DFT results

[r²SCAN+U] infinite-layer LaNiO₂, neutral lanthanum monovacancy, in the lanthanum-rich limit: formation enthalpy = 5.02 eV
[r²SCAN+U] La2NiO4 in Cmce, neutral Ni vacancy, Ni-rich: formation enthalpy = 2.62 eV
[r²SCAN+rVV10] monoclinic Ba₃Zn₂As₄ in C2/m, neutral barium monovacancy, Wyckoff 2a, (x, y, z) = (0, 0, 0), Ba-rich chemical potentials: formation enthalpy = 3.78 eV
[r²SCAN+rVV10] orthorhombic Sc₄Sb₃Te in Cmmm, neutral scandium monovacancy, Wyckoff site 4g, x = 0.26, y = 0, z = 0, scandium-rich environment: formation enthalpy = 2.19 eV
[r²SCAN+U] monoclinic Fe₂TiO₅ in C2/c, neutral iron monovacancy, in the iron-rich limit: formation enthalpy = 7.54 eV
[r2SCAN meta-GGA] Cu3Au-type VPt₃, neutral vanadium monovacancy, in the vanadium-rich limit: formation enthalpy = 2.08 eV
[r2SCAN meta-GGA] Sc12Fe6Sn in Im-3, neutral Sn vacancy, Sn-rich: formation enthalpy = 4.11 eV
[r2SCAN meta-GGA] monoclinic SnTa₂O₆ in C2/c, neutral oxygen monovacancy, at (0.07, 0.08, 0.59), Wyckoff 8f, μ_O at the O-rich limit: formation enthalpy = 5.54 eV
[r2SCAN meta-GGA] Ga2Ti7O6 in C2/m, neutral O vacancy, site 4i at 0.31 0 0.54, O-rich: formation enthalpy = 5.68 eV
[r2SCAN meta-GGA] tetragonal TiCu₂P in I4₁/amd, neutral titanium monovacancy, in the titanium-rich limit: formation enthalpy = 2.38 eV
[r²SCAN+rVV10] monoclinic C₂H₁₀Ce₂F₁₀N₂ in C2/c, neutral nitrogen monovacancy, in the nitrogen-rich limit: formation enthalpy = 0.72 eV
[r2SCAN meta-GGA] orthorhombic BeSiN2 in Pna21, neutral Be vacancy, Be-rich: formation enthalpy = 7.35 eV
[r2SCAN meta-GGA] orthorhombic FeCo₆Al₅ in Cmmm, neutral cobalt monovacancy, 8n site at (0, 0.17, 0.25), Co-rich conditions: formation enthalpy = 1.52 eV
[r2SCAN meta-GGA] tetragonal LaZnSbO in P4/nmm, neutral lanthanum monovacancy, in the lanthanum-rich limit: formation enthalpy = 6.12 eV
[r2SCAN meta-GGA] orthorhombic Zr₃Co in Cmcm, neutral cobalt monovacancy, in the cobalt-rich limit: formation enthalpy = 1.27 eV
[r2SCAN meta-GGA] monoclinic Sr₅CaO₆ in C2/m, neutral oxygen monovacancy, 8j site at (0.24, 0.34, 0.75), O-rich conditions: formation enthalpy = 6.93 eV